formula & symmetry & functional & remark & formation energy referenced to the C2/m phases of Na$_2$CO$_3$ and Li$_2$CO$_3$ [meV atom⁻¹] \\
\hline
sodium lithium carbonate (NaLiCO$_3$) & C2/m & DFT-PBEsol & doubtful: the cell and its end members may not have kept one structure & 55.02 \\